[DFT-r2SCAN] HgZrPd [P4/nmm]: average volume per atom = 19.8 Å³ per atom
[DFT (LDA)] ordered Ta0.5Nb0.5Ni [P4/mmm]: mean density of states in a window of roughly ±0.2 eV centred on EF = 0.867 states/eV per atom